gas-phase electron-impact dissociative ionization TiClBr3 + e⁻ → Br⁺ + TiClBr2 + 2e⁻ / CCSD(T)//ωB97X-D3(BJ) (remark: not checked against measurements; some of this molecule's thresholds have a large triples correction) / thermochemical threshold Eth(0 K) 15.00 eV
reaction YCl2(g) + e⁻ → YCl⁻(g) + Cl(g) / PBE0-D3(BJ)//ωB97X-D3(BJ) (remark: not checked against measurements) / thermochemical threshold Eth(0 K) 4.34 eV
dissociative electron ionisation of an isolated GaCl2(NSi2H6) molecule into GaCl(NSi2H6)⁺, atomic chlorine and 2 outgoing electrons / ωB97M-V//ωB97X-D3(BJ) (remark: not checked against measurements) / thermochemical threshold Eth(0 K) 11.57 eV
gas-phase dissociative ionization e⁻ + TaF5(PMe3) → TaF4(PMe3)⁺ + F + 2 e⁻ / r2SCAN-D4//ωB97X-D3(BJ) (remark: not checked against measurements) / thermochemical threshold Eth(0 K) 12.20 eV